Computed values

A (101) film of CaCoSb2 (about 8 Å thick (on the ordered crystal's own axes), with Bi for the outermost Sb) was studied in GGA-PBEsol, where its mean distance to the nearest neighbour equals 2.681 Å, its height between the outermost atoms equals 7.188 Å and its distance from a replaced site to the nearest atom of the rest of the film equals 2.497 Å.
Within r²SCAN, the (001) surface of IrSbAs (space group P21/c) (14.7 Å film) is found to have a mean distance to the nearest neighbour of 2.481 Å, a distance between the film's outermost nuclei of 12.90 Å and a shortest distance between two atoms of 2.364 Å.
Within r²SCAN, LaScGa2 (110) (space group No. 225) (7.5 Å thick) is found to have a mean distance to the nearest neighbour of 2.979 Å, a distance between the film's outermost nuclei of 5.635 Å and a shortest distance between two atoms of 2.878 Å.
GeTe (001) (space group No. 83) (9.9 Å thick) was studied in r²SCAN, where its mean distance to the nearest neighbour equals 2.655 Å, its distance between the film's outermost nuclei equals 7.923 Å and its shortest distance between two atoms equals 2.602 Å.
IrCo (10-11) (space group No. 166) (4.5 Å thick) was studied in GGA-PBEsol, where its mean distance to the nearest neighbour equals 2.441 Å, its distance between the film's outermost nuclei equals 3.658 Å and its shortest distance between two atoms equals 2.379 Å.
Within HSE06, Na3Ba3PBi2 (10-10) (space group No. 189) (7.2 Å thick) is found to have a mean distance to the nearest neighbour of 3.256 Å, a distance between the film's outermost nuclei of 5.649 Å and a shortest distance between two atoms of 3.138 Å.
The (11-20) surface of Pb2CdSn2S5 (space group R-3m) (8.1 Å film) was studied in r²SCAN, where its mean distance to the nearest neighbour equals 2.633 Å, its distance between the film's outermost nuclei equals 6.803 Å and its shortest distance between two atoms equals 2.563 Å.
Zr4PdAu (110) (space group No. 123) (4.7 Å thick) was studied in r²SCAN, where its mean distance to the nearest neighbour equals 2.762 Å, its distance between the film's outermost nuclei equals 2.809 Å and its shortest distance between two atoms equals 2.645 Å.